Simulation summary

When monoclinic B₄N₂AsP (#6) (external pressure of 4.5 GPa) is calculated with r²SCAN, the density of states within about 0.2 eV of the Fermi level is 0.015 states/eV per atom.
When tetragonal CaGa₆ (#123) is calculated with HSEsol, the density of states within about 0.2 eV of the Fermi level is 0.245 states/eV per atom.
When cubic CuZn₃Te₄ (#215) (biaxially strained by +2% in the (110) plane) is calculated with r²SCAN (remark: doubtful: the k-mesh, or the interpolation on it, may be too coarse), the density of states within about 0.2 eV of the Fermi level is 0.491 states/eV per atom.
When rhombohedral PdPtCl₆ (#148) is calculated with PBEsol, the density of states within about 0.2 eV of the Fermi level is 0.858 states/eV per atom, the shear modulus (Hill average) is 7.73 GPa, the Young's modulus (Hill average) is 21.77 GPa, the elastic constant C11 is 49.34 GPa, the elastic constant C12 is 24.63 GPa and the elastic constant C13 is 34.35 GPa.
We ran LDA on tetragonal ordered TaGe₀.₅Si₁.₅ (#99) and found that its density of states within about 0.2 eV of the Fermi level is 0.270 states/eV per atom.
When tetragonal Ta₂NbC₂Si (#107) is calculated with r²SCAN, the density of states within about 0.2 eV of the Fermi level is 0.205 states/eV per atom, the Drude plasma energy (mean over directions) is 2.995 eV, the Drude plasma energy (in the basal plane) is 3.646 eV, the Drude plasma energy (along c) is 0.560 eV, the resistivity times mean free path, ρλ (mean over directions) is 29.78 10⁻¹⁶ Ω m² and the resistivity times mean free path, ρλ (in the basal plane) is 20.14 10⁻¹⁶ Ω m².
When tetragonal Zr₄CuZn (#123) (with the lattice vectors of Ti₄CuZn) is calculated with PBEsol, the density of states within about 0.2 eV of the Fermi level is 0.753 states/eV per atom.
We ran r2SCAN+D3(BJ)-ATM+SOC on CsVAs2 (Fd-3m) and found that its density of states within about 0.2 eV of the Fermi level is 0.501 states/eV per atom.
When L12 TiPd₃ (biaxially strained by +2% in the (001) plane) is calculated with HSEsol, the density of states within about 0.2 eV of the Fermi level is 0.277 states/eV per atom, the mean Fermi velocity is 3.310 10⁵ m/s, the energy relative to the unstrained cell is 9.933 meV/atom and the mean in-plane stress, positive in tension is 5.390 GPa.
We ran HSE06 on orthorhombic RaCu₂Cl₆ (#71) (remark: doubtful: it relaxed to a cell whose proportions differ from the given one's by over 8%) and found that its density of states within about 0.2 eV of the Fermi level is 0.157 states/eV per atom.
We ran LAK on cubic CrIr₃ (#221) (biaxially strained by -1.5% in the (110) plane) and found that its density of states within about 0.2 eV of the Fermi level is 0.617 states/eV per atom, its mean Fermi velocity is 6.191 10⁵ m/s, its spin polarisation near the Fermi level is 43.41 % and its largest spin moment on one atom is 2.565 μB.
We ran r2SCAN-L on L12 NbRh₃ (biaxially strained by -3% in the (110) plane) and found that its density of states within about 0.2 eV of the Fermi level is 0.579 states/eV per atom, its mean Fermi velocity is 5.151 10⁵ m/s, its energy relative to the unstrained cell is 47.60 meV/atom and its mean in-plane stress, positive in tension is -17.51 GPa.
We ran SCAN on monoclinic LaZn₂Ge₂ (#12) and found that its density of states within about 0.2 eV of the Fermi level is 0.360 states/eV per atom.
When tetragonal CuPO₂ (#122) is calculated with MS0, the density of states within about 0.2 eV of the Fermi level is 0.360 states/eV per atom.
We ran BEEF-vdW on MgTi2Ir3 (P4/mmm) and found that its density of states within about 0.2 eV of the Fermi level is 0.618 states/eV per atom.
We ran HSE06 on tetragonal Ti₄GaSi (#97) and found that its density of states within about 0.2 eV of the Fermi level is 0.459 states/eV per atom, its shear modulus (Hill average) is 99.46 GPa, its Young's modulus (Hill average) is 242.5 GPa, its elastic constant C11 is 241.7 GPa, its elastic constant C12 is 106.0 GPa and its elastic constant C13 is 73.95 GPa.